all-amorphous HfO2-on-SiO2 stack, O atom (bonded to 1 H at 0.96 Å and 3 Hf at 2.21 to 2.62 Å; bonded to the added H; 1.7 Å into the amorphous HfO2 from the interface) at an O vacancy with added H (charge +3; 0.9 Å into the amorphous HfO2 from the interface) in a stack by PBEsol ΔSCF on HSE06 geometries (remark: atoms' shifts narrowly missed their lab check; one small model of the interface; includes a wider rearrangement of the stack; atoms move off their sites; the passivant doesn't stay bonded at the defect) -> O 1s core-level shift relative to the same atom in the defect-free structure 1.71 eV, O 1s core-level shift in the initial-state approximation, with respect to the same atom in the absence of the defect 0.95 eV, O 1s chemical shift due to final-state effects, relative to the same atom in the defect-free system 0.76 eV
uncovered (111) face of copper, O atom (bonded to C and Si, and to Cu of the surface; one of 2 alike) of intact adsorbed SiMe(OMe)3, adsorbate coverage of 1.14 per nm² by PBEsol ΔSCF on r2SCAN+rVV10 geometries (remark: not checked against measurements; the hole is probably overscreened in this small cell) -> core-level O 1s binding-energy shift (relative to O bonded to C and Si in gaseous SiMe(OMe)3, after adding the adsorbate-free surface's work function) -0.15 eV
all-amorphous HfO2-on-In3GaZn2O8 stack, O atom (bonded to 3 Hf at 2.03 to 2.14 Å; 2.7 Å from the defect's centre; 4.0 Å into the amorphous HfO2 from the interface) at interstitial O (charge -2; 2.7 Å into the amorphous HfO2 from the interface) in a stack by PBEsol ΔSCF on HSE06 geometries (remark: atoms' shifts narrowly missed their lab check; one small model of the interface; includes a wider rearrangement of the stack; atoms move off their sites) -> O 1s core-level shift relative to the same atom in the defect-free structure -0.91 eV, O 1s core-level shift in the initial-state approximation, with respect to the same atom in the absence of the defect -0.87 eV, O 1s chemical shift due to final-state effects, relative to the same atom in the defect-free system -0.04 eV
amorphous InGaZnO_x (In/Ga/Zn molar ratio 3/2/1), O atom (of a hydroxyl; neighbours Ga at 1.96 Å (which has 5 O), In at 2.21 Å (5 O), In at 2.46 Å (6 O); H at 0.974 Å; 0.97 Å from the defect) at an O vacancy holding two H (charge +2; as one H on metal and a hydroxyl; the missing O was bonded to 2 In and 2 Ga; nearest metals Ga at 1.7 Å, In at 2.3 Å, In at 2.4 Å, Ga at 2.6 Å and In at 3.5 Å) by HSE06 ΔSCF on r2SCAN geometries (remark: a learned potential made the glass; without the cell's charged background, about 0.2 eV higher per unit of positive charge) -> O 1s XPS binding energy shift vs. the mean over O atoms in the defect-free film 1.52 eV
pristine hexagonal La2O3(0001), O atom (bonded to Ru, and to La of the surface; one of 3 alike) of intact adsorbed RuO4, adsorbate coverage of 0.83 per nm² by HSE06 ΔSCF on r2SCAN+rVV10 geometries (remark: its lab check passed, but had no case like this; the substrate's O line converged slowly; a little less sure, as it converged slowly) -> O 1s binding energy shift relative to the substrate peak 2.36 eV
hydroxylated w-ZnO(0001) with a bridging OH coverage of 5.6 nm⁻², O atom (in C9H21O3Ti; bonded to C and Ti; one of 2 alike) of the adsorbed product of the step O-H* + Ti(OiPr)4 → O-Ti(OiPr)3* + iPrOH, adsorbate coverage of 0.92 per nm² by r2SCAN ΔSCF on r2SCAN+rVV10 geometries (remark: not checked against measurements; the slab has an unscreened polarization field; the product may have lower forms) -> core-electron binding-energy shift of O 1s relative to O bonded to C and Ti in Ti(OiPr)4 vapour -3.01 eV, initial-state part of the O 1s shift (relative to O bonded to C and Ti in gaseous Ti(OiPr)4) -2.17 eV, final-state (screening) part of the O 1s shift (relative to O bonded to C and Ti in gaseous Ti(OiPr)4) -0.84 eV
fluorine-terminated m-HfO2(001) with a bridging F density of 7.6 nm⁻², O atom (bonded to C; one of 4 alike) of intact adsorbed Mo(CO)6, adsorbate coverage of 0.95 per nm² by r2SCAN ΔSCF on r2SCAN+rVV10 geometries (remark: not checked against measurements; one of several forms of this termination; the surface is metastable, as it has a lower form) -> shift in O 1s binding energy from O bonded to C in gaseous hexacarbonylmolybdenum 0.12 eV, initial-state part of the O 1s shift (relative to O bonded to C in gaseous hexacarbonylmolybdenum) 0.83 eV, final-state (screening) part of the O 1s shift (relative to O bonded to C in gaseous hexacarbonylmolybdenum) -0.71 eV
amorphous InGaZnO_x (In/Ga/Zn molar ratio 1/2/1), O atom (neighbours In at 2.14 Å (which has 5 O), In at 2.17 Å (6 O), Zn at 2.18 Å (5 O), In at 2.19 Å (6 O); 2.9 Å from the defect) at an O vacancy holding one H (charge +1; as H on metal; the missing O was bonded to 1 In and 2 Ga; nearest metals Ga at 1.7 Å, In at 2.7 Å, Ga at 2.9 Å, Ga at 3.0 Å and Zn at 3.1 Å) by r2SCAN ΔSCF (remark: not checked against measurements; a learned potential made the glass; without the cell's charged background, about 0.2 eV higher per unit of positive charge) -> O 1s XPS binding energy shift vs. the mean over O atoms in the defect-free film -0.92 eV